Simulation summary

harmonic transition-state theory on RPBE//rev-vdW-DF2 gives CH3CH2CHC* → CH3CHCHC* + H* on Rh(211) a log10(kf/s⁻¹) at 200 °C of 10.7, a log10(kf/s⁻¹) at 300 °C of 11.0, a log10(kf/s⁻¹) at 400 °C of 11.2 and a log10 of the reverse rate constant in s⁻¹ at 300 °C, per site at unit coverages of 7.3.
harmonic transition-state theory on rev-vdW-DF2 predicts that the reaction cyclo[CCCHCHCH]* → CCHCHCHC* on Ru/Si-terminated CsCl-type RuSi(110) (remark: this method missed its lab check on barriers) has a log10(kf/s⁻¹) at 200 °C of 4.6, a log10(kf/s⁻¹) at 300 °C of 6.1, a log10(kf/s⁻¹) at 400 °C of 7.2 and a log10 of the reverse rate constant in s⁻¹ at 300 °C of 5.7.
harmonic transition-state theory on rev-vdW-DF2 gives the reaction Mo(N(CH3)2)4* → Mo(CH3NCH2)(N(CH3)2)3* + H* on Mo(321) (remark: this method missed its lab check on barriers; the barrier may be far too high, as the path may not begin at the reactant's lowest pose) a log10(kf/s⁻¹) at 200 °C of 9.2, a log10(kf/s⁻¹) at 300 °C of 9.9, a log10(kf/s⁻¹) at 400 °C of 10.4, a log10 of the reverse rate constant in s⁻¹ at 300 °C, per site at unit coverages of 1.7 and a log10 of the fraction of gas-phase collisions with the surface that lead to reaction at 300 °C of 0.0.
harmonic transition-state theory on rev-vdW-DF2 gives the reaction Ru(CH2CHCHCH2)(PhEt)* → Ru(CH2CHCHCH)(PhEt)* + H* on Ru(0001) (PhEt: ethylbenzene) (remark: this method missed its lab check on barriers) a log10(kf/s⁻¹) at 200 °C of 9.6, a log10(kf/s⁻¹) at 300 °C of 10.1, a log10(kf/s⁻¹) at 400 °C of 10.5, a log10 of the reverse rate constant in s⁻¹ at 300 °C, per site at unit coverages of 1.7 and a log10 of the fraction of gas-phase collisions with the surface that lead to reaction at 300 °C of 0.0.
harmonic transition-state theory on optB88-vdW//rev-vdW-DF2 gives CH2CCH* → CHCCH* + H* on Cu(111) (remark: the same calculation in rev-vdW-DF2 missed its lab check on barriers) a log10(kf/s⁻¹) at 200 °C of -0.4, a log10(kf/s⁻¹) at 300 °C of 1.9, a log10(kf/s⁻¹) at 400 °C of 3.6 and a log10 of the reverse rate constant in s⁻¹ at 300 °C, per site at unit coverages of 6.9.
harmonic transition-state theory on optB88-vdW//rev-vdW-DF2 gives the reaction IrCl* → Ir* + Cl* on Al/Ir-terminated IrAl(110) (remark: the same calculation in rev-vdW-DF2 missed its lab check on barriers) a log10(kf/s⁻¹) at 200 °C of 5.7, a log10(kf/s⁻¹) at 300 °C of 6.9, a log10(kf/s⁻¹) at 400 °C of 7.7 and a log10 of the reverse rate constant in s⁻¹ at 300 °C, per site at unit coverages of 11.6.
harmonic transition-state theory on optB88-vdW//rev-vdW-DF2 gives the reaction Ti(N(CH3)2)2Cl* + AlH(CH3)2Cl* → TiH(N(CH3)2)2Cl* + Al(CH3)2Cl* on Al-terminated γ-TiAl(110) (remark: the same calculation in rev-vdW-DF2 missed its lab check on barriers; a bond is so stretched that an adsorbate may be little more than its pieces; the barrier may be far too high, as the path may not begin at the reactant's lowest pose) a log10 of the forward rate coefficient in s⁻¹ per surface site at 200 °C, for unit coverages of the reactants of 4.6, a log10 of the forward rate coefficient in s⁻¹ per surface site at 300 °C, for unit coverages of the reactants of 5.9 and a log10 of the forward rate coefficient in s⁻¹ per surface site at 400 °C, for unit coverages of the reactants of 6.9.
harmonic transition-state theory on RPBE//rev-vdW-DF2 gives HCl* → Cl* + H* on Si-terminated tetragonal MoSi2(112) a log10(kf/s⁻¹) at 200 °C of 9.5, a log10(kf/s⁻¹) at 300 °C of 9.9, a log10(kf/s⁻¹) at 400 °C of 10.2, a log10 of the reverse rate constant in s⁻¹ at 300 °C, per site at unit coverages of -4.0 and a log10 of the fraction of gas-phase collisions with the surface that lead to reaction at 300 °C of -4.5.